I4/mcm Ta2Ni(211) on Pm-3m RbCaF3(100) by r2SCAN+rVV10 (remark: this method failed a lab check: work of separation) → work of separation 1.01 J m⁻²
PtSe$_2$(0001) [P$\bar{3}$m1]/NbGe$_2$(0001) [P6$_2$22] by r2SCAN+rVV10 → work of separation 1.03 J m⁻², minimum interfacial distance 2.57 Å, V$_{CPD}$ 0.648 eV
LaSe(100) [Fm$\bar{3}$m]/Ba$_2$PbO$_4$(001) [I4/mmm] by r2SCAN+rVV10 (remark: this method failed a lab check: work of separation) → work of separation 2.39 J m⁻²
Zn(0001) [P6$_3$/mmc]/TiRu(111) [Pm$\bar{3}$m] by r2SCAN+rVV10 → work of separation 4.04 J m⁻², minimum interfacial distance 2.53 Å, V$_{CPD}$ 0.00549 eV
BeSe(111)A [F$\bar{4}$3m]/SrTa$_2$O$_6$(101) [Pnma] by r2SCAN+rVV10 → work of separation 1.15 J m⁻², minimum interfacial distance 1.55 Å, interface dipole Δ 1.84 eV
CuPd(110) on Sr-terminated orthorhombic perovskite-structured SrSnO$_3$(010) by r2SCAN+rVV10 (remark: this method failed a lab check: a work of adhesion's change between two substrates) → work of separation 1.00 J m⁻², W$_{adh}$ (upper limit 2 × metal surface energy) 0.999 J m⁻², contact angle 119 degrees
Pnma MoO3(100) on F-43m ZnSe(110) by r2SCAN+rVV10 → work of separation 0.277 J m⁻², minimum interfacial distance 2.15 Å, interface dipole Δ 0.398 eV
Cu$_3$Sn(001) [Pmmn]/TiTe$_2$(0001) [P$\bar{3}$m1] by r2SCAN+rVV10 → work of separation 0.502 J m⁻², minimum interfacial distance 2.76 Å, V$_{CPD}$ -0.354 eV
Pt(111) [Fm$\bar{3}$m]/K$_2$Pt(111) [Fm$\bar{3}$m] by r2SCAN+rVV10 (remark: this method failed a lab check: work of separation) → work of separation 1.67 J m⁻²
KMgH$_3$(110) [Pm$\bar{3}$m]/SnO$_2$(100) [P4$_2$/mnm] by r2SCAN+rVV10 → work of separation 1.80 J m⁻², minimum interfacial distance 1.79 Å, interface dipole Δ -2.03 eV
Bi(0001) on rock salt-structured TiN(001) by r2SCAN+rVV10 → work of separation 0.700 J m⁻², W$_{adh}$ (upper limit 2 × metal surface energy) 0.622 J m⁻², contact angle 0 degrees, interfacial distance 2.95 Å
MgS(100) [Fm$\bar{3}$m]/GaAs(100) [F$\bar{4}$3m] by r2SCAN+rVV10 → work of separation 0.417 J m⁻², minimum interfacial distance 2.46 Å, interface dipole Δ -1.04 eV
CdSe(100) [F$\bar{4}$3m]/Cu$_2$CdSiTe$_4$(001) [I$\bar{4}$2m] by r2SCAN+rVV10 → work of separation 0.861 J m⁻², minimum interfacial distance 2.40 Å, interface dipole Δ 0.547 eV
P212121 KAs(001) on P21/c HfO2(11-1) by r2SCAN+rVV10 → work of separation 0.437 J m⁻², minimum interfacial distance 2.61 Å, interface dipole Δ -1.15 eV
Ag$_3$Sn(001) [Pmmn]/MgTa$_2$O$_6$(100) [P4$_2$/mnm] by r2SCAN+rVV10 (remark: this method failed a lab check: work of separation) → work of separation 0.473 J m⁻²
F-43m CdTe(110) on C2/m HgCdO2(100) by r2SCAN+rVV10 → work of separation 0.711 J m⁻², minimum interfacial distance 2.28 Å, interface dipole Δ 0.295 eV
P-3m1 Nd2O2Se(01-11) on Fd-3m Si(110), fit 3 by r2SCAN+rVV10 → work of separation 1.49 J m⁻², minimum interfacial distance 1.70 Å, interface dipole Δ -1.53 eV
BaAg$_5$(10$\bar{1}$0) [P6/mmm]/IrGe(001) [Pnma] by r2SCAN+rVV10 → work of separation 2.12 J m⁻², minimum interfacial distance 2.46 Å, V$_{CPD}$ -1.95 eV
Cu(100) [Fm$\bar{3}$m]/FeSi$_2$(010) [Cmce] by r2SCAN+rVV10 (remark: this method failed a lab check: work of separation) → work of separation 3.10 J m⁻²
Ti(10$\bar{1}$0) [P6$_3$/mmc]/V$_6$Si$_5$(010) [Ibam] by r2SCAN+rVV10 → work of separation 4.88 J m⁻², minimum interfacial distance 2.46 Å, V$_{CPD}$ -0.735 eV
Pt(100) [Fm$\bar{3}$m]/IrSi(011) [Pnma] by r2SCAN+rVV10 → work of separation 4.23 J m⁻², minimum interfacial distance 2.24 Å, V$_{CPD}$ 0.936 eV
W$_2$B(101) [I4/mcm]/LiGa(110) [Fd$\bar{3}$m] by r2SCAN+rVV10 → work of separation 3.07 J m⁻², minimum interfacial distance 2.13 Å, V$_{CPD}$ 0.396 eV
PtSn(10$\bar{1}$1) [P6$_3$/mmc]/Mo(110) [Im$\bar{3}$m] by r2SCAN+rVV10 → work of separation 3.44 J m⁻², minimum interfacial distance 2.54 Å, V$_{CPD}$ -0.0461 eV
YPd$_3$(100) [Pm$\bar{3}$m]/MoO$_2$(100) [P4$_2$/mnm], lattice match 3 by r2SCAN+rVV10 → work of separation 1.86 J m⁻², minimum interfacial distance 2.10 Å, V$_{CPD}$ -2.31 eV
ScSe(100) [Fm$\bar{3}$m]/In(110) [I4/mmm] by r2SCAN+rVV10 → work of separation 0.761 J m⁻², minimum interfacial distance 3.05 Å, V$_{CPD}$ -0.596 eV
AlGaAs$_2$(100) [P$\bar{4}$m2] [zincblende (110)]/CeO$_2$(110) [Fm$\bar{3}$m] by r2SCAN+rVV10 → work of separation 1.94 J m⁻², minimum interfacial distance 1.77 Å, interface dipole Δ 1.76 eV
Ag(111) on La2SiO5(−101) (X1 oxyorthosilicate structure) by r2SCAN+rVV10 (remark: this method failed a lab check: a work of adhesion's change between two substrates) → work of separation 0.710 J m⁻², W$_{adh}$ (upper limit 2 × metal surface energy) 0.713 J m⁻², contact angle 115 degrees
HfO$_2$(100) [Pca2$_1$]/LuNbO$_4$(010) [C2/c] by r2SCAN+rVV10 → work of separation 2.42 J m⁻², minimum interfacial distance 2.21 Å, interface dipole Δ 0.455 eV
TaRu(101) [P4/mmm]/Cr$_2$AlC(10$\bar{1}$0) [P6$_3$/mmc] by r2SCAN+rVV10 → work of separation 3.26 J m⁻², minimum interfacial distance 2.10 Å, V$_{CPD}$ 0.174 eV
NdS$_2$(100) [P2$_1$/c]/GeTe(100) [Fm$\bar{3}$m] by r2SCAN+rVV10 → work of separation 0.932 J m⁻², minimum interfacial distance 2.53 Å, interface dipole Δ 0.241 eV
Sb$_2$Te(0001) [P$\bar{3}$m1]/Sr$_3$SiO(010) [Pnma] by r2SCAN+rVV10 (remark: this method failed a lab check: work of separation) → work of separation 1.00 J m⁻²
Cd$_2$GeAs$_4$(001) [Pnma]/Sr$_3$SiO$_5$(100) [P4/ncc] by r2SCAN+rVV10 → work of separation 0.567 J m⁻², minimum interfacial distance 2.24 Å, interface dipole Δ 2.10 eV